Calculated properties

orthorhombic AlAu$_2$ (Pnma, no. 62)
functional: GGA-PBEsol
length of lattice vector a: 6.780 Å
b-axis lattice constant: 3.239 Å
lattice parameter c: 8.859 Å
ρ: 14.37 g cm⁻³
average nearest-neighbor distance: 2.646 Å
minimum distance between any two atoms: 2.632 Å

trigonal Ni$_3$Co$_5$Fe$_2$ (P3m1, no. 156)
functional: r2SCAN meta-GGA
remark: doubtful: it includes the strain energy of another functional's geometry
formation energy per atom: 0.04 eV atom⁻¹

tetragonal GaPt$_3$ (101) surface (I4/mcm, no. 140), 6.7 Å thick
functional: r2SCAN meta-GGA
average nearest-neighbor distance: 2.569 Å
z$_{max}$ − z$_{min}$ of the slab's atomic positions: 4.620 Å

trigonal Cu$_2$Ni$_3$Co (11$\bar{2}$0) surface (P3m1, no. 156), 6.2 Å thick
functional: r2SCAN+rVV10
density of states within about 0.2 eV of the Fermi energy: 0.807 states/eV per atom
DOS spin polarization near E$_F$: -60.95 %
maximum site-projected spin moment: 2.123 μ_B

orthorhombic Au$_3$ZnPt$_8$Ni$_8$Sc$_4$ (Fmm2, no. 42)
functional: HSE06 hybrid DFT
remark: doubtful: it includes the strain energy of another functional's geometry
excess enthalpy over a mechanical mixture of Imm2 ScNi$_2$Pt$_2$Au and Imm2 ScNi$_2$Pt$_2$Zn: -7.702 meV per atom

monoclinic NiIrO$_4$ (001) surface (P2/c, no. 13), 5.0 Å thick
functional: HSE06 hybrid DFT
remark: doubtful
electron affinity χ: 5.77 eV

trigonal Pb$_3$Se$_2$Te (11$\bar{2}$0) surface (P$\bar{3}$m1, no. 164), 8.8 Å thick
functional: GGA-PBEsol
calculated min. direct gap: 0.945 eV

monoclinic WMo$_3$SeS$_7$ (Cm, no. 8)
functional: GFN1-xTB (tight binding)
remark: doubtful: it includes the strain energy of another functional's geometry
excess enthalpy over a mechanical mixture of Imm2 Mo$_3$WS$_8$ and Imm2 Mo$_3$WSe$_8$: -13.52 meV per atom